DFT-PBEsol predicts that the Mg-Sc-Sn compound MgScSn6 (space group #123) has a B0 of 60 GPa.
DFT-PBEsol predicts that the Sr-Ca-Pt-Al compound SrCaPt6Al4 (space group #191) (remark: doubtful) has a mean density of states in a window of roughly ±0.4 eV centred on EF of 0.266 states/eV per atom.
DFT-PBEsol gives barium cadmium indium silicide (Ba2Cd4InSi3) (space group #115) an E_form of -0.27 eV per atom.
r2SCAN+SOC gives the La-Pd-Sn compound LaPdSn2 (space group #63) a volume per atom of 25.4 Å3/atom.
HSE12s+SOC gives Hf3Zr3PtNi (space group R3) a mean density of states in a window of roughly ±0.2 eV centred on EF of 0.886 states/eV per atom.
DFT-HSE06 predicts that Rb4HfSe4 (space group I-42m) (+0.75% biaxial strain in the (001) plane) has a calculated minimum direct energy gap of 3.075 eV, a strain energy of 0.377 meV per atom and a mean biaxial stress (tension positive) of 0.172 GPa.
DFT-HSE06 gives MnFeNi4Ga2 (space group P4/mmm) (remark: doubtful: it relaxed to a cell whose proportions differ from the given one's by over 8%) a mean density of states in a window of roughly ±0.2 eV centred on EF of 0.209 states/eV per atom, an electron spin polarization in an energy window around EF of 18.31 % and a largest atomic spin magnetic moment of 4.098 Bohr magnetons.
DFT-PBEsol predicts that Sr4PBiO (space group #107) has an average electron effective mass of 0.22 m_0.
DFT (LDA) predicts that the Ta-Mn-Ga compound TaMn2Ga (space group #123) (+2.4% biaxial strain in the (001) plane) has a total magnetic moment per atom of 0.45 μB per atom.
DFT-HSE06 gives copper germanide (Cu5Ge) (space group #155) (-0.75% uniaxial strain along [11-20]) a calculated band gap Eg of 0.00 eV.
PET-MAD-S 1.6 (machine-learned potential) predicts that gold tin antimonide (AuSnSb) (space group #198) (+2% biaxial strain in the (001) plane) has a volume per atom of 25.4 Å3/atom.
DFT-HSE06 predicts that lithium arsenate (Li3AsO4) (space group #218) (-1.5% biaxial strain in the (001) plane) has a volume per atom of 10.0 Å3/atom.
DFT-PBEsol predicts that LaCuOTe (space group P4/nmm) has a volume per atom of 19.6 Å3/atom.
DFT-PBEsol predicts that Ti3Sn (space group Pm-3m) has a volume per atom of 17.4 Å3/atom.
DFT-PBEsol gives the Ru-Ni-Cu compound RuNi3Cu2 (space group #156) a lattice constant a of 2.535 angstrom, a unit cell dimension c of 12.24 angstrom, a density of 9.852 g/cm3 and a ⟨dNN⟩ of 2.477 angstrom.
DFT-PBEsol gives Li4CaBi2 (space group R-3m) a harmonic average of the effective mass of holes over crystal directions of 0.165 m_0.
MACE-MPA-0 (machine-learned potential) gives the Cu-Rh-Al compound CuRhAl12 (space group #148) a min. optical phonon freq. at Γ (imag. as negative) of 52.15 1/cm.
DFT-r2SCAN gives ScPtCo2 (space group P4/mmm) a B0 of 156 GPa.
DFT-PBEsol gives EuPtAl2 (space group R3m) a volume per atom of 21.5 Å3/atom.
PBEsol+DMFT gives nickel silver bromide (NiAgBr6) (space group #12) (on the lattice of PdAgBr6) a largest persistent d-electron local moment in the paramagnet of 0.304 Bohr magnetons, a maximum instantaneous local moment of a d shell of 1.038 Bohr magnetons and a mass enhancement m*/m of 1.215.
DFT-PBEsol predicts that beryllium copper lead telluride (BeCu2PbTe4) (space group #1) has a density of 6.528 g/cm3, a ⟨dNN⟩ of 2.528 angstrom, a lattice constant a of 7.358 angstrom, a b-axis lattice constant of 7.378 angstrom and a unit cell dimension c of 8.508 angstrom.
DFT-PBEsol gives the Mg-Ni-Zn compound MgNiZn10 (space group #44) (on the lattice of NiPdZn10) a mean density of states in a window of roughly ±0.4 eV centred on EF of 0.210 states/eV per atom.
DFT (LDA) predicts that Cu2CoI4 (space group Fmm2) (+2.25% biaxial strain in the (001) plane) has a largest atomic spin magnetic moment of 2.131 Bohr magnetons.
DFT-r2SCAN gives the Ir-Pt compound IrPt (space group #141) a density of 21.86 g/cm3, a ⟨dNN⟩ of 2.748 angstrom, a lattice constant a of 3.887 angstrom, a unit cell dimension c of 7.790 angstrom and a mean distance d_avg of the 12 nearest atoms from the Pt site of 2.750 angstrom.